First-principles data

GaN, layered hexagonal, buckling suppressed by constraint, cation-site dopants Mg (12.5%) and Ge (12.5%) (stress-free, one quasi-random Ga36Mg6Ge6N48 cell) was studied in r2SCAN+rVV10, where its effective coordination number (ECN) of Ga equals 3.7, its average bond length of Ga equals 1.954 Å, its effective coordination number (ECN) of Ge equals 4.1, its average bond length of Ge equals 1.912 Å, its effective coordination number (ECN) of Mg equals 4.2 and its average bond length of Mg equals 2.074 Å.
Within r2SCAN+rVV10, strontium and germanium co-doped zinc blende GaN, 4.17 at.% Sr and 4.17 at.% Ge on the cation sublattice (stress-free, one quasi-random Ga44Sr2Ge2N48 cell) is found to have an effective coordination number (ECN) of Ga of 4.0, an average bond length of Ga of 1.949 Å, an effective coordination number (ECN) of Ge of 4.0, an average bond length of Ge of 1.884 Å, an effective coordination number (ECN) of Sr of 4.0 and an average bond length of Sr of 2.328 Å.